Simulation summary

diamond cubic elemental silicon, Bi_Si–Si_i complex, charge 0, spin 1/2, about Cs symmetry, nucleus: Si with 4 Si at 2.29 to 2.45 Å and 1 Bi at 3.06 Å, part of the defect, 3.06 Å from the atom with the most spin by r2SCAN on HSE06 geometries => Voronoi spin population of the atom 0.060 electrons
monoclinic hafnium(IV) oxide, La_Hf–W_Hf complex, charge -2, spin 3/2, about C1 symmetry, nucleus: Hf with 7 O at 2.04 to 2.23 Å, 3.35 Å from the atom with the most spin by r2SCAN on HSE06 geometries => Voronoi spin population of the atom 0.010 electrons
α-aluminum(III) oxide in R-3c, no. 167, Si_Al–Zn_Al complex, charge +1, spin 1/2, about C1 symmetry, nucleus: Si with 6 O at 1.73 to 1.88 Å, part of the defect, 3.23 Å from the atom with the most spin by r2SCAN on HSE06 geometries => Voronoi spin population of the atom 0.000 electrons
antiferrodistortive strontium titanium trioxide, Cd_Ti center, charge -1, spin 1/2, about C1 symmetry, nucleus: Cd with 6 O at 2.14 to 2.22 Å, part of the defect, 4.38 Å from the atom with the most spin by r2SCAN on HSE06 geometries (remark: this charge is never the stable one; some of the distortion may be the host's own) => Voronoi spin population of the atom 0.037 electrons